First-principles data

## Dy₂Al₃Si₂ in C2/m
r²SCAN results
superconducting transition temperature for μ* = 0.10 without 4f moments: 0.00 K
superconducting transition temperature for μ* = 0.16 without 4f moments: 0.00 K

## TiGe₂O₆ in C2/c
r²SCAN results
heat capacity per unit mass at constant volume and 298 K: 0.548 J/g·K

## Rb₄AuICl₂ in P2/m
r²SCAN results
Frohlich mass (hole): 3.0 m_0
electron Fröhlich mass: 0.74 m_0

## Ti₅VC₆ in C2/m
r²SCAN results
rms displacement of C along the a axis at 298 K: 0.057 Å
b-axis RMS displacement of C at 298 K: 0.057 Å
rms displacement of C along c at 298 K: 0.057 Å

## Ho₃CuSiS₇ in P6₃
r²SCAN results
Ho root mean square displacement (1D RMSD) at 0 K: 0.035 Å
Cu root mean square displacement (1D RMSD) at 0 K: 0.048 Å
Si root mean square displacement (1D RMSD) at 0 K: 0.046 Å
S root mean square displacement (1D RMSD) at 0 K: 0.049 Å

## CuAl in Pmma
r²SCAN results
rms displacement of Cu along the a axis at 298 K: 0.085 Å
b-axis RMS displacement of Cu at 298 K: 0.088 Å
rms displacement of Cu along c at 298 K: 0.086 Å
rms displacement of Al along the a axis at 298 K: 0.083 Å
b-axis RMS displacement of Al at 298 K: 0.073 Å
rms displacement of Al along c at 298 K: 0.084 Å

## FeTi2O2(PO4)2 in P21/c
r²SCAN+U results
distance between the nearest phosphorus and oxygen atoms: 1.52 Å
distance between the nearest titanium and oxygen atoms: 1.75 Å
distance between the nearest iron and oxygen atoms: 2.09 Å

## SrCuSeF in P4/nmm
r²SCAN results
rms displacement of F along c at 298 K: 0.107 Å
rms vibrational amplitude of fluorine in a direction perpendicular to c at 298 K: 0.099 Å

## Sc₆SeO₁₂ in R-3, absolute temperature 600 K
r²SCAN results
frequency at 50% cumulative lattice thermal conductivity for 100 nm grains: 99 cm^-1
frequency at 90% cumulative lattice thermal conductivity for 100 nm grains: 349 cm^-1

## Ba₅BiSbO₂ in P4/mmm, holes in the valence band
r²SCAN+SOC results
remark: The undoped crystal's own electrons and holes change the coefficient by 10 μV/K or more up to 10¹⁸ per cm³ at 600 K and up to 10¹⁹ at 900 K, and the second set's often at heavier doping and lower temperature too. Those values, of which some even have their sign reversed, hang on the gap, and on giving electrons and holes the same relaxation time. r2SCAN usually makes a gap too narrow. HSE06 gives these bands a gap of 0.52 eV
thermopower at 300 K for a doping level of 1e+18 cm⁻³: 319 μV/K
thermopower at 300 K for a doping level of 1e+19 cm⁻³: 153 μV/K
thermopower at 300 K for a doping level of 1e+20 cm⁻³: 68 μV/K
thermopower at 300 K for a doping level of 1e+21 cm⁻³: 31 μV/K

## CsK₂AuO₂ in Pnma
r²SCAN results
remark: without LO-TO splitting
highest-frequency Γ mode without LO–TO splitting: 585 cm^-1

## NbAs in I41md, at 600 K
r²SCAN results
remark: metallic, and in good metals electrons carry most of the heat; the lattice part leaves out scattering by electrons, so may be too high
phononic part of the thermal conductivity for heat flow along the crystallographic a axis: 27 W m⁻¹ K⁻¹
b-direction phonon thermal conductivity kph: 27 W m⁻¹ K⁻¹
lattice thermal conductivity along [001]: 14 W m⁻¹ K⁻¹